DFT results

GGA-PBEsol gives LiPSe2 (space group No. 9) (+1.6% equibiaxial strain in (100)) a volume of 21 Å³/atom.